HSE06 predicts that Y6ScInN8 (space group P2/m) has a calculated maximum gap around the Fermi energy of 1.430 eV and a calculated energy separation between the highest filled and lowest empty states of 1.430 eV.

GGA-PBEsol predicts that RbK2I3 (space group P-3m1) (remark: without LO-TO splitting) has an ω_max(Γ) of 127 cm⁻¹.

r²SCAN gives a neutral Ti-on-Ru antisite in Ti2RuZn (space group P4/mmm) (32-atom cell) a mean outward NN displacement Δr around the defect of 0.030 Å and a greatest distance moved by any host atom of 0.090 Å.

r²SCAN gives FeMn3B4 (space group Pm) an electronic density of states near the Fermi level (within about 0.4 eV) of 0.347 states/eV per atom, a spin polarization near the Fermi level of -2.99 % and a maximum local spin moment of 2.351 μB.

r²SCAN predicts that fluorine replacing carbon (site 2 of 2) in AlTa4C3 MAX phase (16.7% F) has a mean dopant-site bond length (CN = 6) of 2.665 Å and a change in average atomic volume of 8.182 %.

r²SCAN predicts that CoLa2Ba (space group P-3m1) has a bulk elastic modulus of 21 GPa.

HSE06 predicts that arsenic replacing tellurium in Na3TeF (space group R-3m) (1 in 7) has a calculated maximum gap around the Fermi energy of 1.726 eV, a calculated energy separation between the highest filled and lowest empty states of 0.999 eV, a net spin magnetic moment per cell of 1 μB and a maximum local spin moment of 0.320 μB.

HSE06 gives Zr2HfCN2(110) (space group I4/mmm) (4.6 Å film) an electronic density of states near the Fermi level (within about 0.2 eV) of 0.367 states/eV per atom.

HSE06 gives Sn substituting for As in In3AlN3As (space group P3m1) (1 in 4) (remark: doubtful: it includes the strain energy of another functional's geometry) a substitution energy E_sub of 2.37 eV.

HISS+SOC gives In2PSb (space group Ima2) (remark: doubtful: the gap is so narrow that the bands may be crossed or inverted) a calculated Eg of 0.14 eV.

r²SCAN predicts that RhIr2Fe(100) (space group I4/mmm) (5.7 Å film) has an average nearest-neighbor distance ⟨dNN⟩ of 2.624 Å, a film thickness (nucleus to nucleus) of 3.747 Å and a smallest interatomic separation of 2.610 Å.

r2SCAN+rVV10 predicts that Nb2MnS6 (space group C2/m) (remark: not the ground state) has a lattice constant a of 12.04 Å, a b-axis length of 3.296 Å, a length of lattice vector c of 9.943 Å, a volumetric mass density of 4.099 g/cm3, an average nearest-neighbor distance ⟨dNN⟩ of 2.373 Å and a ∠(a, c) of the conventional cell of 117.2 °.

PET-OMat-S+D3(BJ) (machine-learned potential) predicts that antimony replacing sulfur (3-fold site) in Cu5LaBa2S6 (space group C2/m) (1 in 12) has a substitution energy E_sub of 2.20 eV.

GGA-PBEsol predicts that Co2Ti3(110) (space group P4/mmm) (4.2 Å film) (remark: doubtful: two programs disagree under PBEsol) has a net magnetic moment μ of 0.00 μ_B/atom.

SevenNet-0 (machine-learned potential) gives CaCs2I4 (space group I4/mmm) a heat of formation of -1.72 eV per atom.

AM05 predicts that nitrogen replacing oxygen (site 2 of 6) in W2MoO8 (space group Amm2) (12.5% N) has an electronic density of states near the Fermi level (within about 0.4 eV) of 0.128 states/eV per atom.